{"formula": "ordered In₀.₇₅Ga₀.₂₅N", "sg": "Cm", "case": "(010) face, 6.9 Å slab", "xc": "SCAN", "calculated smallest direct gap [eV]": 0.956}
{"formula": "zinc-blende magnesium selenide", "case": "(110) face, 8.4 Å slab", "xc": "PBE", "valence band maximum below the vacuum level [eV]": 6.25}